Computed values

cubic Br$_6$Cs$_2$Ge (Fm$\bar{3}$m), neutral bromine antisite on the germanium site, 36-atom cell by BEEF-vdW -> net spin magnetisation per cell 0.999 μ_B, maximum site-projected spin moment 0.287 μ_B
tetragonal LaO$_4$V (I4$_1$/amd), zinc-on-vanadium substitution, 1 in 6 by DFT-PBEsol -> net spin magnetisation per cell 3 μ_B, maximum site-projected spin moment 0.527 μ_B
triclinic GeSe$_6$Ti (P$\bar{1}$), yttrium-on-titanium substitution, 1 in 4 by r2SCAN+D3(BJ) -> net spin magnetisation per cell 0.995 μ_B, maximum site-projected spin moment 0.158 μ_B
hexagonal Ba$_3$LaO$_9$Ru$_2$ (P6$_3$/mmc), neutral silver in an interstitial position, 30-atom cell by WC -> net spin magnetisation per cell 5 μ_B, maximum site-projected spin moment 0.944 μ_B
η-Fe$_5$Si$_3$, aluminum-on-iron substitution (15-fold site), 1 in 20 by DFT-r2SCAN (remark: doubtful) -> net spin magnetisation per cell 33.18 μ_B
γ2-Al$_8$Mn$_5$ (R3m), silver-on-manganese substitution (next to 6 Al and 6 Mn), 1 in 10 by DFT-r2SCAN (remark: doubtful) -> net spin magnetisation per cell 26.63 μ_B
InGaSeTe, I substituting for Se in a sheet, 1 in 9 by r2SCAN+D3(BJ)-ATM (remark: doubtful) -> net spin magnetisation per cell 0.000 μ_B, maximum site-projected spin moment 0.000 μ_B
rock-salt ZnO (Fm-3m), V substituting for Zn, 12.5% V by PBEsol+U -> net spin magnetisation per cell 2.984 μ_B, maximum site-projected spin moment 2.683 μ_B
monoclinic As$_3$SbSi$_2$Zn$_2$ (C2), germanium-on-antimony substitution, 1 in 4 by mBJ (remark: doubtful: the moment doesn't fit the electron count, so bands are partly filled on this k-mesh) -> net spin magnetisation per cell 0.811 μ_B, maximum site-projected spin moment 0.191 μ_B
Cd3SSeTe (Cc), Bi substituting for Te, 1 in 6 by MS1 (remark: doubtful) -> net spin magnetisation per cell 0.291 μ_B, maximum site-projected spin moment 0.073 μ_B
tetragonal BiCsSr (P4/nmm), indium-on-strontium substitution, 1 in 8 by SOGGA11 (remark: doubtful) -> net spin magnetisation per cell 0.136 μ_B, maximum site-projected spin moment 0.016 μ_B
monoclinic BrFeO (P2/c), neutral bromine monovacancy, 24-atom cell by rVV10 (remark: doubtful) -> net spin magnetisation per cell 0.024 μ_B, maximum site-projected spin moment 3.438 μ_B